Simulation summary

We ran r2SCAN meta-GGA on the (112) surface of Re3TcGa2Al2Si4 (P4mm) (remark: may be polar) and found that its surface energy is 2.41 J m⁻².
We ran r2SCAN meta-GGA on the (10-10) surface of Rb2SnSi3O9 (P63/m) and found that its surface energy is 0.91 J m⁻².
We ran r2SCAN+rVV10 on the (101) face of BaPbTe<sub>2</sub> (I4<sub>1</sub>/amd, no. 141) and found that its surface energy is 0.45 J m⁻².
We ran r2SCAN+rVV10 on the (101) face of Be<sub>2</sub>AlSbTe<sub>2</sub> (Pmmm, no. 47) and found that its surface energy is 0.31 J m⁻².
When the (211) surface of AlW2O6 (P42/mnm) is calculated with r2SCAN meta-GGA, the surface energy is 1.78 J m⁻².
We ran r2SCAN+U on the (101) face of tungsten dioxide (WO<sub>2</sub>) (P4<sub>2</sub>/mnm, no. 136) and found that its surface energy is 1.51 J m⁻².
We ran r2SCAN meta-GGA on the (001) face of V<sub>5</sub>NiRh<sub>2</sub> (P-4m2, no. 115) and found that its surface energy is 2.78 J m⁻².
We ran r2SCAN meta-GGA on the (010) face of KTiO<sub>2</sub>(OH)·H<sub>2</sub>O (P1, no. 1) (remark: may be polar) and found that its surface energy is 0.42 J m⁻².
When the (100) surface of MnRhPdIn (P21/m) is calculated with r2SCAN meta-GGA, the surface energy is 1.42 J m⁻².
We ran r2SCAN meta-GGA on the (120) face of Si<sub>2</sub>(CN<sub>2</sub>)N<sub>2</sub> (P4<sub>2</sub>/m, no. 84) (remark: may be polar) and found that its surface energy is 1.11 J m⁻².
We ran r2SCAN meta-GGA on the (101) surface of Ba6Lu2Al4O15 (P2/c) and found that its surface energy is 1.08 J m⁻².
When the (0001) face of MgTa<sub>5</sub>N<sub>6</sub> (P6<sub>3</sub>/mmc, no. 194) is calculated with r2SCAN meta-GGA, the surface energy is 2.66 J m⁻².
When the (10-12) face of 4H-barium manganite (P6<sub>3</sub>/mmc, no. 194) is calculated with r2SCAN meta-GGA, the surface energy is 1.14 J m⁻².
When the (111) face of silver hydrogen fluoride (AgHF<sub>2</sub>) (P4/mbm, no. 127) is calculated with r2SCAN meta-GGA, the surface energy is 0.27 J m⁻².
When the (212) face of ZrZnAl<sub>2</sub> (P4/mmm, no. 123) is calculated with r2SCAN meta-GGA, the surface energy is 1.82 J m⁻².
When the (331) face of ScMo<sub>3</sub> (Fm-3m, no. 225) is calculated with r2SCAN meta-GGA, the surface energy is 2.29 J m⁻².
We ran r2SCAN+rVV10 on the (1-10) surface of CsZn4Al5Te12 (P1) and found that its surface energy is 0.42 J m⁻².
We ran r2SCAN meta-GGA on the (311) face of Zr<sub>6</sub>Pd<sub>16</sub>Zn<sub>7</sub> (Fm-3m, no. 225) and found that its surface energy is 1.62 J m⁻².
We ran r2SCAN meta-GGA on the (210) face of ZnGa<sub>2</sub>SnN<sub>4</sub> (Pmn2<sub>1</sub>, no. 31) and found that its surface energy is 1.69 J m⁻².
We ran r2SCAN meta-GGA on the (102) surface of Na2Ta5N8 (P2/m) and found that its surface energy is 1.05 J m⁻².
We ran r2SCAN meta-GGA on the (111) face of BaPbS<sub>4</sub> (C2, no. 5) and found that its surface energy is 0.32 J m⁻².
We ran r2SCAN meta-GGA on the (105) face of ThRu<sub>2</sub>Ge<sub>2</sub> (I4/mmm, no. 139) and found that its surface energy is 1.52 J m⁻².
When the (1-10) face of Gd<sub>8</sub>AuGa<sub>7</sub>O<sub>24</sub> (P-1, no. 2) is calculated with r2SCAN meta-GGA, the surface energy is 1.26 J m⁻².
When the (101) surface of Co4SiP3 (Pm) is calculated with r2SCAN meta-GGA, the surface energy is 1.84 J m⁻².